Simulation summary

With PBEsol, we obtain for As/H/P-terminated Si(111) surface (1/3 coverage each) at a strain of +0.7% an E$_{graft}$ of -0.0978 eV per site.
With LDA, we obtain for ⅓ CN + ⅓ NC + ⅓ P on the C face of 3C-SiC(111) at +3% strain an E$_{graft}$ of 0.198 eV per site, an IE of 10.1 eV and an electron affinity of 8.95 eV.